With HSE06, we obtain for Al(Ti)–V(O) in rutile TiO2 (charge +2, spin 1/2, about C1 symmetry, nucleus: Ti with 6 O at 1.86 to 2.08 Å, 4.31 Å from the atom with the most spin) a smallest-magnitude principal value of the ⁴⁷Ti hyperfine tensor of -1.02 MHz, a ⁴⁷Ti principal hyperfine coupling constant (intermediate in magnitude) of -1.07 MHz, a largest-magnitude principal value of the ⁴⁷Ti hyperfine tensor of -1.72 MHz and a core contribution to A_iso(⁴⁷Ti) of 0.05 MHz.